DFT results

GGA-PBEsol gives the band of the O-H stretch of OH bonded to Si (one mode per cell) at the reacting site before the step O-SiMe3* + AlMe3 → O-AlMe2* + SiMe4 (earlier: SiMe3(NMe2) binds at O-H and loses NMe2 as HNMe2) on α-cristobalite SiO2(101) with 4.9 single silanols per nm² (1.6 nm² cell) a d_avg of the bonds involved in the stretching mode of 0.975 Å.